DFT results

crystal	space group	method	E$_{form}$ [eV atom⁻¹]
TcNi	Pmma	r2SCAN	-0.03
NaAlTe$_{2}$	I$\bar{4}$2d	r2SCAN+rVV10	-0.80